## SrAgO2 (space group P4/mmm)
SevenNet-l3i5 (machine-learned potential) results
shear modulus (Hill average): 41.55 GPa
Young's modulus (Hill average): 107.0 GPa
elastic constant C11: 221.6 GPa
elastic constant C12: 79.11 GPa
elastic constant C13: 21.71 GPa
elastic constant C33: 122.5 GPa

## YAgSe2 (space group P-3m1)
PET-OMat-S+D3(BJ) (machine-learned potential) results
shear modulus (Hill average): 21.19 GPa
Young's modulus (Hill average): 57.51 GPa
elastic constant C11: 106.0 GPa
elastic constant C12: 50.20 GPa
elastic constant C13: 44.90 GPa
elastic constant C33: 111.7 GPa

## Rb4H3I (space group Pm-3m)
PET-OMAD-S (machine-learned potential) results
shear modulus (Hill average): 8.32 GPa
Young's modulus (Hill average): 20.88 GPa
highest zone-centre vibration of the computed cell: 422.5 cm⁻¹
Poisson's ratio (Hill average): 0.255
longitudinal speed of sound in a polycrystal: 3.087 km/s
transverse speed of sound in a polycrystal: 1.769 km/s

## RhAsS (space group P213)
PET-OMAD-S (machine-learned potential) results
shear modulus (Hill average): 84.13 GPa
Young's modulus (Hill average): 212.6 GPa
elastic constant C11: 299.9 GPa
elastic constant C12: 74.95 GPa
elastic constant C44: 69.19 GPa
Poisson's ratio (Hill average): 0.264

## Al$_5$Rh$_4$Ta (space group P4/mmm)
SevenNet-0 (machine-learned potential) results
shear modulus (Hill average): 42.74 GPa
Young's modulus (Hill average): 119.8 GPa
elastic constant C11: 232.3 GPa
elastic constant C12: 187.2 GPa
elastic constant C13: 180.5 GPa
elastic constant C33: 256.2 GPa

## ordered In$_{0.5}$Al$_{0.5}$Te (space group I4/mcm)
SG4 results
shear modulus (Hill average): 21.34 GPa
Young's modulus (Hill average): 51.93 GPa
Poisson's ratio (Hill average): 0.217
longitudinal speed of sound in a polycrystal: 3.170 km/s
transverse speed of sound in a polycrystal: 1.906 km/s
elastic Debye temperature: 206.5 K

## AlO$_6$ScW (space group P312)
PET-OMAD-S+D3(BJ) (machine-learned potential) results
shear modulus (Hill average): 90.39 GPa
Young's modulus (Hill average): 233.0 GPa
elastic constant C11: 353.9 GPa
elastic constant C12: 151.3 GPa
elastic constant C13: 119.7 GPa
elastic constant C33: 223.4 GPa

## Ba$_2$SiSnZn$_2$ (space group P$\bar{6}$m2)
MACE-MPA-0 (machine-learned potential) results
shear modulus (Hill average): 21.66 GPa
Young's modulus (Hill average): 54.84 GPa
elastic constant C11: 79.51 GPa
elastic constant C12: 33.56 GPa
elastic constant C13: 22.46 GPa
elastic constant C33: 49.52 GPa

## Mg2ZrTi3O10 (space group Cm)
SevenNet-0+D3(BJ) (machine-learned potential) results
shear modulus (Hill average): 59.45 GPa
Young's modulus (Hill average): 158.2 GPa
highest zone-centre vibration of the computed cell: 749.5 cm⁻¹
energy of mixing from MgTi2O5 and MgZr2O5 in the Cmcm structure: 17.91 meV/atom
Poisson's ratio (Hill average): 0.330
longitudinal speed of sound in a polycrystal: 7.831 km/s

## CaCdCu$_4$O$_6$ (space group Pmm2)
MACE-MPA-0 (machine-learned potential) results
shear modulus (Hill average): 25.56 GPa
Young's modulus (Hill average): 68.57 GPa
highest zone-centre vibration of the computed cell: 555.1 cm⁻¹
energy of mixing from CaCu2O3 and CdCu2O3 in the Pmmn structure: 2.528 meV/atom
Poisson's ratio (Hill average): 0.342
longitudinal speed of sound in a polycrystal: 4.402 km/s

## GaSm$_2$Zn (space group P4/mmm)
PET-OMat-S (machine-learned potential) results
shear modulus (Hill average): 25.27 GPa
Young's modulus (Hill average): 65.72 GPa
elastic constant C11: 71.41 GPa
elastic constant C12: 45.95 GPa
elastic constant C13: 46.82 GPa
elastic constant C33: 71.36 GPa

## CuHg2GaTe4 (space group I-42m)
PET-OMat-S (machine-learned potential) results
shear modulus (Hill average): 16.82 GPa
Young's modulus (Hill average): 44.12 GPa
elastic constant C11: 52.70 GPa
elastic constant C12: 30.88 GPa
elastic constant C13: 33.16 GPa
elastic constant C33: 51.69 GPa